Simulation summary

- ZrOS(100) covered by Ag₂F(10-10): r²SCAN+rVV10 with HSE06 band edges (remark: this method failed a lab check: a barrier's change between two metals on one substrate) Ec − EF at the interface 2.03 eV, EF − Ev at the interface 1.45 eV
- hexagonal BN(0001) covered by LaMg₃(111): r²SCAN+rVV10 with HSE06 band edges (remark: this method failed a lab check: a barrier's change between two metals on one substrate) Ec − EF at the interface 0.81 eV, EF − Ev at the interface 4.70 eV